The reaction Si-H + H2 → Si-H + H2 of one molecule with one Si-H bond in a-Si:H (10% H, H₁₂Si₁₀₈ cell) (mean of representative bonds, n = 3) was studied in PBE0-D3(BJ) on r²SCAN+rVV10 geometries (remark: the same calculation in r2SCAN+rVV10 missed its lab check on reaction energies; a learned potential made the glass; some cells of the glass have a lower form; an exchange, so it measures only a rearrangement of the glass), where its reaction energy E_rxn (w.r.t. the isolated molecule and bare glass, by-product outgassed, negative if downhill) equals 0.00 eV.
Within r²SCAN+rVV10//rev-vdW-DF2, the reaction cyclo[C(CHCH3)CHCHCHCH]* → cyclo[C(CHCH2)CHCHCHCH]* + H* on Rh(211) (remark: not checked against measurements; the slab's lower magnetic state isn't used) is found to have a surface reaction energy ΔE, each adsorbate in its own cell of -0.42 eV.